DFT results

PBE+D3(BJ) predicts that trigonal RbAgCl2 (P-3m1) has an electron effective mass of 0.36 m_0.
GGA-PBE predicts that trigonal Lu2Ge2O5 (P-3m1) (at 3 GPa) has an electron effective mass of 0.37 m_0.
GGA-PBEsol predicts that rhombohedral ordered Mg0.5Zn0.5O (R3m) (+2.4% biaxial strain in the (0001) plane, other dimensions held) has an electron effective mass of 0.23 m_0.
mBJ gives tetragonal Y2ScAlO6 (P4/mmm) an electron effective mass of 0.64 m_0.
GLLB-SC predicts that monoclinic ordered Cd0.75Zn0.25S (Pm) (on the lattice of Cd3ZnSe4) has an electron effective mass of 0.16 m_0.
LDA gives trigonal Mg2AsI (P3m1) an electron effective mass of 0.13 m_0.
GGA-PBE predicts that monoclinic YIn2GaN4 (Cm) has an electron effective mass of 0.10 m_0.
r²SCAN gives orthorhombic GeSe2 (Fdd2) an electron effective mass of 0.32 m_0.
GGA-PBE predicts that monoclinic ordered Si2.5Ge0.5N4 (Pm) (-0.75% biaxial strain in the (001) plane) has an electron effective mass of 0.47 m_0.
GGA-PBEsol predicts that SnSi5Ge6 (C2) (+2% uniaxial strain along [010]) has an electron effective mass of 0.26 m_0.
revPBE+D3(BJ) gives hexagonal GaAl2N3 (P63mc) (+3.6% shear strain between [1-100] and [0001]) an electron effective mass of 0.26 m_0.
rev-vdW-DF2 gives Sn2SSe (P21/m) an electron effective mass of 0.21 m_0.